Calculated properties

Compound & Symmetry & Case & Theory & Remark & Result \\
\hline
gas-phase dissociative electron attachment e⁻ + ScCl2(NMe2) → ScCl(NMe2)⁻ + Cl & - & - & B2GP-PLYP-D3(BJ)//ωB97X-D3(BJ) & not checked against measurements & 0 K thermochemical threshold energy 4.52 eV \\
α-cristobalite SiO2(101) surface with 4.9 single silanol groups per nm² & - & band of the Si-O stretch of OH bonded to Si (mixed with the bend of OH bonded to Si; motion of the slab's own bonds; the lower in wavenumber of 2 such; one mode per cell) at the reacting site before the step O-HfCl3* + Me2NNH2 → O-HfCl2(NHNMe2)* + HCl (earlier: HfCl4 binds at O-H and loses Cl as HCl), 1.6 nm² cell & r2SCAN+rVV10 & not checked against measurements & integrated IR absorption intensity per cell, polarised along the surface normal 7.1 km/mol \\
rutile TiO2 supercell (12 formula units) with 2 Zn and 4 Sb substituting for Ti atoms & - & lowest arrangement found, stress-free, space group Cmmm, the ideal rutile cell's axes a ≤ b, single domain at 0 K and fixed strain & r2SCAN+rVV10 with PBEsol's Born charges and ε∞ & this method missed its lab check; undoped rutile TiO2 comes out much too soft & large-signal εr (E ∥ c, ±1 MV/cm) 38.7; induced polarization along c at 1 MV/cm 3.34 μC cm⁻²; ESD at 1 MV/cm along c 1.66 J/cm³ \\
the reaction MoO2I2* → MoOI2* + O* on Mo/Si-terminated tetragonal MoSi2(110) & - & - & RPBE//rev-vdW-DF2 & this method puts whole depositions too far uphill & reaction energy with each species adsorbed separately -0.19 eV \\
aqueous cleavage of the Si-O bond of Si(CH3)(OH)2-OSiH3 (a cluster model of a low-k organosilicate) by H2O2 (keeping its O-O bond) & - & 3 further explicit waters, etchant at 1 mol/L, associative path & PBE0-D3(BJ)/SMD//B3LYP-D4 & this method missed its lab check; in ωB97M-V/SMD it lies below a neighboring minimum, so is no barrier from that side & free energy of activation from the separated reactants to the first transition state at 25 °C (Si–O bond formation with 2 hydrogen transfers) 90.8 kJ mol⁻¹; ΔG‡(TS2, H transfer) measured from the separated reactants at 25 °C 94.6 kJ mol⁻¹ \\
(100) surface of LiF & - & ligand transfer F* + Zn(acac)2 → acac* + ZnF(acac), which hands acac to a top Li atom (originally bonded to 5 F), 1.18 nm² cell & ωB97M-V//r2SCAN+rVV10 & not checked against measurements; the ligand ends on another atom & energy of reaction between the separated reactants and the separated products 1.52 eV \\
clean Mo(110) surface & - & band of the torsion of CH3 bonded to three Mo (mixed with the rock of CH3 bonded to three Mo; one mode per cell) at the reacting site after the step AlMe3 → AlMe2* + Me*, 1.1 nm² cell & GGA-PBEsol & not checked against measurements; the product may have lower forms & integrated IR absorption intensity per cell, polarised along the surface normal 0.0 km/mol \\
gallium zinc oxide (amorphous, 2 Ga per 1 Zn) & - & O atom (bonded to 3 Ga; 3.83 Å from the defect) at interstitial H (charge -1; as H on metal; nearest metals Zn at 1.6 Å, Zn at 1.7 Å, Zn at 2.8 Å, Ga at 3.0 Å and Zn at 3.1 Å) & HSE06 on r2SCAN geometries & such values missed their lab check; a learned potential made the glass; usually not the lowest form at this charge & ¹⁷O QCC (C_Q) 5.98 MHz \\
bixbyite In2O3 & Ia-3, cubic & Rh on the In site, charge +1, spin 1/2, on the In site with 6 O at a mean 2.18 Å, about Ci symmetry, nucleus: O with 1 Rh at 1.99 Å and 3 In at 2.22 to 2.29 Å, 1.99 Å from the atom with the most spin, mean of 2 alike & r2SCAN on HSE06 geometries & in a test radical the isotropic part was over 25% off the all-electron value & isotropic ¹⁷O hyperfine constant A_iso -9.85 MHz; ¹⁷O dipolar hyperfine coupling T (A∥ = a_iso + 2T) -12.1 MHz \\
indium substituting for hafnium near the interface of amorphous HfO2 on amorphous In3GaZn2O8 & - & 2.1 Å into the amorphous HfO2 from interface 1, at a site bonded to 8 O & HSE & one site in one model; this method missed its lab check & a_iso (17O, atom with the most spin, q = 0) -49.9 MHz \\
2H-AlN & - & Y–Y complex (Y_Al–Y_Al), charge -1, spin 1/2, about Cs symmetry, nucleus: N with 4 Al at 1.87 to 1.94 Å, 3.64 Å from the atom with the most spin & r2SCAN on HSE06 geometries & - & Voronoi spin population of the atom 0.045 electrons \\
non-crystalline In–Ga–Zn oxide with [In]:[Ga]:[Zn] = 2:3:1 & - & In atom (neighbours O at 2.07, 2.09, 2.19, 2.20 and 2.21 Å; nearest metal Ga at 3.22 Å; 1.98 Å from the defect) at an O vacancy (charge +2; the missing O was bonded to 1 In and 2 Ga; nearest metals Ga at 2.0 Å, In at 2.0 Å, Ga at 3.0 Å, Ga at 3.1 Å and Ga at 3.5 Å) & r²SCAN & not checked against measurements; a learned potential made the glass; without the cell's charged background, about 0.2 eV higher per unit of positive charge; with the core hole its sign may differ & initial-state In 1s binding energy relative to the average for indium in the defect-free film 0.45 eV; initial-state In 1s core-level binding energy shift relative to the same atom in the defect-free structure 0.53 eV \\
bare (100) surface of TiC & - & ordered monolayer of the thiol C4H10S (R-SH → RS* + ½ H2, R = butyl), 3.57 molecules per nm², 1 per cell & BEEF-vdW on rev-vdW-DF2 geometries & this kind of calculation missed its lab check; such changes were mostly too negative & WF shift vs. uncoated substrate -1.65 eV \\
CH3N(CH2)CHCH adsorbate on the Co/Si-terminated CoSi2(110) facet & - & - & rev-vdW-DF2 & - & net adsorbate charge (Bader partitioning of the electron density) -1.67 e; ΔΦ upon adsorption (1 adsorbate per 1.21 nm²) -0.87 eV; maximum harmonic vibrational wavenumber of the adsorbate 3043 cm-1 \\
bare MgO(100) & - & surface Mg atom (bonded to 5 O, and to N of the adsorbate; 0.1 Å above the adsorbate-free surface's top heavy atom; one of 2 alike) beside intact adsorbed SiMe2(NMe2)2, coverage 0.71 per nm² & HSE06 ΔSCF on r2SCAN+rVV10 geometries & its lab check passed, but had no case like this; its calibration, in a metal, may not carry over & Mg 2p3/2 binding energy (referenced to the vacuum level of the adsorbate-free surface, calibrated to one measured line) 53.69 eV \\
amorphous In-Zn oxide (In:Zn = 1:2) & - & In atom (bonded to 6 O; 3.88 Å from the defect) at an O vacancy holding one H (charge -1; as H on metal; the missing O was bonded to 3 In and 2 Zn; nearest metals In at 1.8 Å, Zn at 2.1 Å, In at 2.3 Å, In at 2.8 Å and Zn at 2.9 Å) & LAK on r2SCAN geometries & such values missed their lab check, which had only other elements; a learned potential made the glass; it may ionize in a larger cell; metals trap two of the electrons, and in HSE06 such forms are almost never as stable as charge +1 & nuclear quadrupole interaction constant C_Q(¹¹⁵In) -173 MHz \\
N dopant at the O site of amorphous Ga-Zn-O with cation ratio Ga:Zn = 1:1 & - & Fermi level at the conduction band minimum, against ½N2 and ½O2 & DD-PBE0 & a learned potential made the glass; not checked against measurements, and a related check on crystals missed & standard deviation of the formation energy over sites, charge state +1 0.42 eV; standard deviation of the formation energy over sites, charge state -1 0.28 eV \\
amorphous In-Ga-Zn oxide (In:Ga:Zn = 10:1:1) & - & In atom (bonded to 4 O and 1 H; to 5 O without the defect; 2.00 Å from the defect) at an O vacancy holding one H (charge +1; as H on metal; the missing O was bonded to 3 In and 1 Zn; nearest metals In at 2.2 Å, In at 2.3 Å, Zn at 2.7 Å, In at 2.7 Å and Zn at 3.6 Å) & r²SCAN & such values missed their lab check, which had only other elements; a learned potential made the glass & nuclear quadrupole interaction constant C_Q(¹¹⁵In) 140 MHz; quadrupolar asymmetry 0.63 \\
the reaction Ru(dmpd)2* → Ru(CH3C(CH2)CHC(CH2)CH2)(dmpd)* + H* on Ru(10-15) precovered with 1.2 dmpd per nm² & - & 1.69 nm² cell, dmpd: 2,4-dimethylpentadienyl & r2SCAN+rVV10//rev-vdW-DF2 & the same calculation in rev-vdW-DF2 missed its lab check on clean surfaces' barriers; an adsorbed state may be short-lived & activation energy from the adsorbed reactant 0.27 eV \\
ZB GaAs & - & interstitial Ta, charge +1, spin 1, about C3v symmetry, nucleus: As with 4 Ga at 2.38 to 2.46 Å, 5.08 Å from the atom with the most spin, mean of 3 alike & HSE & the isotropic part lacks core polarization; in a test radical the isotropic part was over 25% off the all-electron value & ⁷⁵As isotropic hyperfine coupling constant a_iso 22.8 MHz; ⁷⁵As dipolar hyperfine coupling A_dip (A∥ = A_iso + 2A_dip) 1.17 MHz \\
monoclinic HfO2 & P21/c, monoclinic & Sc on the Hf site, charge +1, spin 1, about C1 symmetry, nucleus: O with 3 Hf at 2.04 to 2.21 Å, 2.64 Å from the atom with the most spin & HSE & a lower, rearranged state exists & ¹⁷O principal hyperfine coupling constant (smallest in magnitude) -0.64 MHz; ¹⁷O principal hyperfine coupling constant (middle by magnitude) -1.55 MHz; oxygen-17 hyperfine interaction tensor eigenvalue farthest from zero -20.6 MHz; core spin-polarisation contribution to A_iso(¹⁷O) 5.71 MHz \\
m-ZrO2 (P21/c) & - & clamped to the polar phase's (011) plane at 0% biaxial strain, in its own lowest orientation & LDA & not checked against measurements & film energy relative to the polar orthorhombic phase (Pca2_1) film 71.3 meV per formula unit \\
polar orthorhombic (Pca21) ZrO2 with N on 1.56% of the anion sites and F on 1.56% of the anion sites & - & stress-free, Zr32O62NF cell, uniform polarization reversal through the tetragonal structure & r2SCAN+rVV10 & - & V/N_cation at the transition state 34.01 Å^3; computed Eg (at the transition state) 4.37 eV \\
polar Pca2₁ phase of ZrO2 with 3.12 cat.% Mg and 3.12 cat.% Mo & - & stress-free, one quasi-random Zr30MgMoO64 cell, uniform polarization reversal with oxygen crossing the cation planes, through Pbcm & r2SCAN+rVV10 & - & anion switching displacement relative to the cations (mean) 0.711 Å; path-averaged dynamical charge of the anion -2.02 e \\
RuSi & Pm-3m, cubic & in uniaxial strain normal to (111), lateral lattice held & r²SCAN & past the first instability in r2SCAN & strain energy at 45% tensile strain 982.3 meV per atom; strain energy at 48% tensile strain 1060.1 meV per atom; strain energy at 51% tensile strain 1138.0 meV per atom; strain energy at 54% tensile strain 1216.0 meV per atom; strain energy at 57% tensile strain 1294.1 meV per atom; strain energy at 60% tensile strain 1372.1 meV per atom \\
Ti3SiC2 & P63/mmc, hexagonal & vacancy-mediated migration of Sc, on Si's site, paired with a vacancy of Si & optB86b-vdW on r2SCAN geometries & the same calculation in r2SCAN missed its lab check & diffusion activation energy at constant vacancy concentration 0.99 eV \\
the reaction O2* → 2 O* on Rh(211) precovered with 1.7 (EtCp) per nm² & - & 1.78 nm² cell & optB88-vdW//rev-vdW-DF2 & the same calculation in rev-vdW-DF2 missed its lab check on clean surfaces' barriers; any barrier to entering the layer is left out & energy of the activated complex relative to the reactant in the gas phase -2.26 eV \\
(01-12) GaF3 at the fivefold site & - & reaction Ga(OH)2* + F* → Ga vacancy + GaF(OH)2(g) at a top Ga atom (originally bonded to 5 F), 2.01 nm² cell & HSE06-D3(BJ)//r2SCAN+rVV10 & not checked against measurements & ΔE_des of the etch product 4.98 eV \\
the transition state for diffusion of N into the Si-terminated PtSi(011) surface & - & axes b < a < c, 1.3 N atoms/nm², between its most stable site up to 2.37 Å deep and that 2.37 to 4.73 Å deep & rev-vdW-DF2 & - & maximum displacement of the host atoms 0.38 Å; lattice distortion energy of the host 1.29 eV \\
wurtzite ZnO & - & N–S complex (N_O–S_O), charge 0, spin 1/2, about Cs symmetry, nucleus: N with 4 Zn at 1.97 to 1.98 Å, part of the defect and with the most spin & HSE & - & local p-channel spin population (PAW-sphere projection) 0.453 electrons \\
Si0.5Ge0.5(100), with OH on each dimer's Si and H on its Ge, on alternate sides of the row & - & band of the Si-O stretch of OH bonded to Si (mixed with the bend of OH bonded to Si; motion of the slab's own bonds; the lower in wavenumber of 2 such; 3 modes per cell) at the reacting site before the step O-H* + MoO2Cl2 → O-MoO2Cl* + HCl, 1.2 nm² cell & r2SCAN+rVV10 & one random arrangement of the alloy & intensity-weighted ⟨ν̃_harm⟩ 806 cm-1 \\
amorphous In-Ga oxide (In:Ga = 2:1) & - & O atom (bonded to 3 In and 1 Ga; 2.30 Å from the defect) at an O vacancy (charge 0; the missing O was bonded to 2 In and 1 Ga; nearest metals In at 1.7 Å, In at 1.9 Å, Ga at 2.0 Å, In at 3.6 Å and In at 3.8 Å) & r²SCAN & such values missed their lab check; a learned potential made the glass & ¹⁷O QCC (C_Q) -2.76 MHz; quadrupolar asymmetry 0.65 \\